Task: estimate the MS-PBEl result for TaTi₂Si₂ (space group #127).
Answer: average volume per atom 15 Å3/atom